Computed values

| crystal | case | method | remark | initial-state average ICOHP of the back bonds to Au left unbroken, for surface Au that gains 1 added Cl neighbours [eV] | avg. ICOHP (Au–Au back bonds, intact), after modification, surface Au bound to 1 added Cl [eV] |
|---|---|---|---|---|---|
| Cl adsorbed on clean Au(111), coverage 3.4 nm⁻² | 0.87 nm² supercell | r2SCAN+rVV10 | from a provisional projection | -0.68 | -0.66 |